DFT results

At the SevenNet-0 (machine-learned potential) level, trigonal Hg2 S1 Se1 (No. 156) (-3% equibiaxial strain in (0001), other strain components zero) shows an energy difference ΔE with respect to the unstrained lattice of 17.16 meV/atom and a mean in-plane stress (negative in compression) of -3.347 GPa.
At the GGA-PBE level, tetragonal K1 La1 O6 Ti2 (No. 123) (-2.4% equibiaxial strain in (001)) shows an energy difference ΔE with respect to the unstrained lattice of 14.69 meV/atom and a mean in-plane stress (negative in compression) of -8.042 GPa.
According to rigid-ion Morse (force field), trigonal Ba1 O9 Sr2 Ti3 (No. 164) (-1% equibiaxial strain in (0001)) has an energy difference ΔE with respect to the unstrained lattice of 2.988 meV/atom and a mean in-plane stress (negative in compression) of -3.951 GPa.
At the GGA-PBEsol level, rhombohedral In1 N4 Sc3 (No. 166) (uniaxially strained by -3% along [0001]) shows an energy difference ΔE with respect to the unstrained lattice of 11.78 meV/atom and a uniaxial tensile stress (negative in compression) of -10.59 GPa.
According to GGA-PBEsol, ilmenite-type ZnSnO3 (+1% equibiaxial strain in (0001)) has an energy difference ΔE with respect to the unstrained lattice of 2.336 meV/atom and a mean in-plane stress (negative in compression) of 3.446 GPa.
At the EDIP (force field) level, 39R-SiC (No. 160) (-3% equibiaxial strain in (11-20)) shows an energy difference ΔE with respect to the unstrained lattice of 28.86 meV/atom and a mean in-plane stress (negative in compression) of -14.97 GPa.
According to Stillinger-Weber (force field), trigonal Cd1 Hg1 Se2 (No. 156) (-0.5% equibiaxial strain in (0001)) has an energy difference ΔE with respect to the unstrained lattice of 0.452 meV/atom and a mean in-plane stress (negative in compression) of -0.514 GPa.
At the PET-OMAD-S+D3(BJ) (machine-learned potential) level, rhombohedral Cd1 Mg1 O6 Sn2 (No. 146) (uniaxially strained by +1.5% along [0001]) shows an energy difference ΔE with respect to the unstrained lattice of 1.258 meV/atom and a uniaxial tensile stress (negative in compression) of 2.210 GPa.
At the GGA-PBEsol level, orthorhombic B1 Co1 Fe1 (No. 46) (+1.6% equibiaxial strain in (001)) (remark: doubtful) shows an energy difference ΔE with respect to the unstrained lattice of 6.075 meV/atom.
At the GFN1-xTB (tight binding) level, rhombohedral Al3 As2 Ga2 P3 (No. 160) (+0.75% equibiaxial strain in (0001)) shows an energy difference ΔE with respect to the unstrained lattice of 1.080 meV/atom and a mean in-plane stress (negative in compression) of 1.027 GPa.
According to AM05, rock-salt LaP (No. 225) ([110]–[001] shear strain: +2.4%) has an energy difference ΔE with respect to the unstrained lattice of 1.666 meV/atom and a τ of 0.810 GPa.
According to MACE-MPA-0 (machine-learned potential), Ge6SSe2Te3 (C2) (+1% biaxial strain in the (001) plane) has an energy difference ΔE with respect to the unstrained lattice of 0.664 meV/atom and a mean in-plane stress (negative in compression) of 0.414 GPa.